Calculated properties

With PBEsol, we obtain for Ti5ZrC6(010) surface (C2/m) (thickness t = 4.6 Å) a density of states within about 0.2 eV of the Fermi energy of 0.541 states/eV per atom.
Calculations on Ag4BaSb2(100) surface (P42/mnm) (thickness t = 8.5 Å) with WC yield a density of states within about 0.2 eV of the Fermi energy of 0.253 states/eV per atom.
With AM05, we obtain for Cr3Al4 (I4/mmm) a density of states within about 0.2 eV of the Fermi energy of 0.498 states/eV per atom, a near-E_F spin polarization of -14.56 % and a highest spin moment of any atom of 1.920 μB.
With r2SCAN, we obtain for Cu4Pd4Pt(001) surface (I4/mmm) (thickness t = 7.4 Å) (remark: doubtful) a density of states within about 0.2 eV of the Fermi energy of 0.729 states/eV per atom.